DFT results

RPA+rSE@PBEsol//r²SCAN+rVV10 run on SiMe3Cl adsorbed on Si(100)-(2×1), with one Cl on each dimer atom, molecular adsorbate, areal density 0.85 nm⁻² (remark: not checked against measurements) finished: adsorption energy (negative if bound) = -0.29 eV
RPBE-D3//r²SCAN+rVV10 run on pyridine adsorbed on β-Si3N4(0001) with 6.0 OH and 6.0 NH per nm², coverage 0.67 per nm², intact (remark: not checked against measurements; the surface is metastable, as it has a lower form) finished: adsorption energy (negative if bound) = -0.73 eV
r²SCAN+rVV10//rev-vdW-DF2 run on N(CH3)2-precovered (4.8 nm⁻²), Al-terminated θ-CuAl2(001) with adsorbed H2, 1.46 nm² of surface per periodic cell (remark: the same calculation in rev-vdW-DF2 missed its lab check on clean surfaces; the surface itself rearranges; the search may have missed a lower arrangement of the layer) finished: adsorption energy (negative if bound) = -0.04 eV, change in adsorption energy from the clean surface (positive if weaker) = 0.00 eV
ωB97M-V//r²SCAN+rVV10 run on InMe3 adsorbed on hydroxylated bixbyite In2O3(111), with 3.4 bridging OH per nm², molecular adsorbate, areal density 0.56 nm⁻² (remark: not checked against measurements; at best metastable, as a reacted form is lower in r2SCAN+rVV10) finished: adsorption energy (negative if bound) = -1.57 eV